Al(111) with no preadsorbed species, band of the umbrella of CH3 bonded to N (2 modes per cell) at the reacting site after the step SiMe3(NMe2) → SiMe3* + NMe2*, 1.1 nm² supercell | DFT (PBEsol) (remark: such values missed their lab check in r2SCAN+rVV10; the product may have lower forms) | intensity-weighted centroid of the harmonic frequencies: 1372 1/cm
Al(C₂H₅)₃(ads) on θ-CuAl₂(001) (Al-term., 8.2 Cl/nm² preadsorbed), 1.46 nm² surface supercell | rev-vdW-DF2 (remark: a rough estimate, and no saddle) | energy barrier for the molecule to penetrate the adlayer, relative to the gas phase: 0.21 eV